Simulation summary

Crystal; Case; Functional; Remark; Result
elementary step MoO2Cl2* → MoOCl2* + O* on O-covered Mo(321) with 10.8 preadsorbed O atoms per nm²; periodic surface cell of 1.11 square nanometres; r²SCAN+rVV10//rev-vdW-DF2; "the same calculation in rev-vdW-DF2 missed its lab check on clean surfaces' barriers; the layer rearranges into a higher form than its reference, and a lower one may exist; an adsorbed state may be short-lived; the barrier may be far too high, as the path may not begin at the reactant's lowest pose; the saddle has no imaginary mode on a rigid slab; an earlier saddle may be higher"; reaction barrier measured from the adsorbed reactant 0.81 eV
CH3CH2CH2CH* → CH3CH2CH2C* + H* on C49 TiSi2(021) (Si-terminated, a < c < b setting); -; r²SCAN+rVV10//rev-vdW-DF2; the same calculation in rev-vdW-DF2 missed its lab check; reaction barrier measured from the adsorbed reactant 0.73 eV
the reaction CHNH* → CH* + NH* on Si-terminated TaSi2(10-12); -; r²SCAN+rVV10//rev-vdW-DF2; the same calculation in rev-vdW-DF2 missed its lab check; reaction barrier measured from the adsorbed reactant 0.59 eV
the reaction N2* → 2 N* on Ru(0001) precovered with 11.8 F per nm²; 1.02 nm² cell; RPBE//rev-vdW-DF2; the reactant is unbound in this method, so this means little; reaction barrier measured from the adsorbed reactant 4.16 eV
breakdown of Rh(CH2CHCH)(CO)2* into Rh(CO)2* and CH2CHCH* on an Rh(111) surface carrying a preadsorbed O layer of 9.9 atoms per nm²; periodic surface cell of 1.01 square nanometres; rev-vdW-DF2; "this method missed its lab check on clean surfaces' barriers; the layer rearranges into a higher form than its reference, and a lower one may exist; the search may have missed a lower arrangement of the layer"; "reaction barrier measured from the adsorbed reactant 1.48 eV; activation barrier for the back reaction starting from separately adsorbed products 1.56 eV"
COOH(a) → CO(a) + OH(a) at the Al-terminated Al3Ta(110) surface; -; rev-vdW-DF2; this method missed its lab check; reaction barrier measured from the adsorbed reactant 0.60 eV
bond scission of adsorbed CCCHCHCHO that gives CCCHCCHO* and H* on copper (111); -; RPBE//rev-vdW-DF2; -; reaction barrier measured from the adsorbed reactant 1.41 eV
elementary step CH3C(C)(CH2)NH2* → CH3C(CH2)NH2* + C* on the Mo/N termination of β-Mo2N(001); -; rev-vdW-DF2; this method missed its lab check; reaction barrier measured from the adsorbed reactant 0.74 eV